RPBE + harmonic transition-state theory on rescaled r²SCAN geometries and vibrations gives H migration by the interstitial mechanism in NbSi2 in P6222 (no tunneling, in the fastest direction, along [001], under 1 bar of H2, as if the solution stayed dilute and no compound formed) (remark: not checked against measurements) a log₁₀ of the permeability Φ (atoms m⁻¹ s⁻¹) at 100 °C of 0.7, a log₁₀ of the permeability Φ (atoms m⁻¹ s⁻¹) at 400 °C of 9.0 and a log₁₀ of the permeability Φ (atoms m⁻¹ s⁻¹) at 800 °C of 13.0.